DFT results

MoW3 (R-3m); r²SCAN; enthalpy of formation: 0.0 eV per atom
trigonal InAl2As2Bi (No. 156); PET-OMat-S (machine-learned potential); average volume per atom: 28 Å^3/atom
orthorhombic In3GaAl2Sb3As3 (No. 25), 1/1 superlattice; MACE-MPA-0 (machine-learned potential); bulk modulus K: 50 GPa
orthorhombic TaVCN (No. 25), 2/2 superlattice; revTPSS; calculated E_g: 0.0 eV